Computed values

vdW-DF-C09 predicts that Sr<sub>3</sub>Ca<sub>3</sub>SnSi<sub>2</sub> in P-62c (remark: doubtful: it includes the strain energy of another functional's geometry) has an energy of mixing from SrCaSn and SrCaSi in the P-62m structure of 7.862 meV/atom.